C₄H₄N₄Cl₂ (space group P2₁/c, #14); DFT (r2SCAN); bandgap (r2SCAN, SOC not included): 2.13 eV